Simulation summary

[HSE06] Tl2SeO3 (space group P-3m1): calculated lowest direct bandgap = 3.40 eV
[HSE06] olivine-type Mg2GeSe4: calculated lowest direct bandgap = 2.55 eV [measured: band gap = 2.02 eV (orthorhombic, single crystal)]